Calculated properties

The (1 0 0) surface of MgGa₂SiN₄ (I4̄2m) (11.4 Å thick film) was studied in DFT-LDA, where its electron affinity χ equals 6.01 eV.
Within DFT (PBEsol), the (0 0 1) surface of CuPbAsO₄ (P1̄) (15.0 Å thick film) is found to have an electron affinity χ of 4.82 eV.
The (0 1 0) surface of Ga₂SSeTe (Cc) (13.7 Å thick film) was studied in DFT (PBEsol), where its electron affinity χ equals 4.49 eV.
Within WC, the (1 0 0) surface of Cs₂TlSb (Imm2) (9.2 Å thick film) is found to have an electron affinity χ of 0.77 eV.
A (010) film of CaZrO3 (about 10 Å thick (on the ordered crystal's own axes), with Zn for the outermost Ca) was studied in mBEEF, where its electron affinity χ equals 3.59 eV.
Within HSE06 hybrid DFT, the (010) surface of Ca5S4Se (C2/m) (4.0 Å film) is found to have an electron affinity χ of 1.93 eV.
Within r2SCAN meta-GGA, the (0 1 0) surface of Ba₂ZnNAs (P2₁/m) (4.1 Å thick film) is found to have an electron affinity χ of 1.24 eV.
The (1 1 0) surface of ZnHfN₂ (I4̄2d) (9.9 Å thick film) was studied in r2SCAN meta-GGA, where its electron affinity χ equals 2.47 eV.